Formula  Case  Functional  Remark  Result
Si(100)-(2×1), with one H on each dimer atom  etch step (*Si)SiF3 + HF(g) → *SiH + SiF4(g) (HF breaking the last Si-Si back bond; once the site has reacted with 2 HF), 1.18 nm² cell  transition-state theory on RPBE//r2SCAN+rVV10  r2SCAN+rVV10 missed its lab check on barriers  log10 of the rate of crossing the barrier in s⁻¹ (from the gas at 1 Torr, per free site, 25 °C) -23.4; log10 of the rate of crossing the barrier in s⁻¹ (from the gas at 1 Torr, per free site, 250 °C) -12.3; log10 of the rate of crossing the barrier in s⁻¹ (from the gas at 1 Torr, per free site, 600 °C) -6.3
H-covered Si(001)-2×1  reaction AsH3(g) + H* → AsH2* + H2(g) (exchange with a surface group; the two bonds swap partners) at a surface Ge atom next to Si, 2.36 nm² cell  transition-state theory on HSE06-D3(BJ)//r2SCAN+rVV10  not checked against measurements  log10 of the rate of crossing the barrier in s⁻¹ (from the gas at 1 Torr, per free site, 400 °C) -9.6; log10 of the rate of crossing the barrier in s⁻¹ (from the gas at 1 Torr, per free site, 600 °C) -6.6; log10 of the rate of crossing the barrier in s⁻¹ (from the gas at 1 Torr, per free site, 800 °C) -4.7; log10 of the rate of crossing the barrier in s⁻¹ (from the gas at 1 Torr, per free site, 1000 °C) -3.3; log10 of the rate constant of crossing the barrier in s⁻¹ (from the adsorbed state, 400 °C) -1.9; log10 of the rate constant of crossing the barrier in s⁻¹ (from the adsorbed state, 600 °C) 1.4
(101) surface of α-cristobalite SiO2 with a single-silanol density of 4.9 nm⁻²  etch step (*O)2SiF2 + COF2(g) → (*O)SiF3 + *OCOF (COF2 breaking the Si-O back bond; once the site has reacted with 1 HF), simulation box with 1.63 nm² in-plane area  transition-state theory on HSE06-D3(BJ)//r2SCAN+rVV10 with a ωB97M-V cluster correction  r2SCAN+rVV10 missed its lab check on barriers  log10 of the rate of crossing the barrier in s⁻¹ (from the gas at 1 Torr, per free site, 25 °C) -30.0; log10 of the rate of crossing the barrier in s⁻¹ (from the gas at 1 Torr, per free site, 250 °C) -17.0; log10 of the rate of crossing the barrier in s⁻¹ (from the gas at 1 Torr, per free site, 600 °C) -9.9; log10 of the rate constant of crossing the barrier in s⁻¹ (from the adsorbed state, 25 °C) -24.7; log10 of the rate constant of crossing the barrier in s⁻¹ (from the adsorbed state, 250 °C) -9.3; log10 of the rate constant of crossing the barrier in s⁻¹ (from the adsorbed state, 600 °C) -1.1